DFT results

Compound  Symmetry  System  Functional  Remark  E<sub>seg</sub> per Si atom (bulk → relaxed cleavage surface, negative values weaken cohesion) [eV]  Relative change in relaxed cleavage energy compared with the pristine crystal [%]
molybdenum  Im-3m, No. 229  brittle cleavage along a (100) sheet of Si solutes occupying Mo lattice sites, 2.52 Si atoms/nm² (1 per 4 primitive surface cells), charge-neutral supercell, cleaved between atomic layers 1.58 Å apart  r2SCAN+rVV10 on r2SCAN geometries  the same calculation in r2SCAN missed its lab check; r2SCAN probably overstates the clean faces' magnetism  -1.38  -7.4